First-principles data

crystal; system; theory; remark; shortest bond length Ru-H [Å]; longest bond length Ru-H [Å]; shortest bond length Ru-Ru [Å]; longest bond length Ru-Ru [Å]; bond length Ru-N (to the adsorbate) [Å]
Ru(0001) with one fcc-bound H atom per top-layer Ru atom; "surface Ru atom (bonded to 3 H and 9 Ru, and to N of the adsorbate; 0.3 Å above the adsorbate-free surface's top heavy atom) beside intact adsorbed NO, surface concentration Γ = 0.99 nm⁻²"; r2SCAN+rVV10; a bond of the surface opens; 1.58; 1.80; 2.67; 2.87; 2.09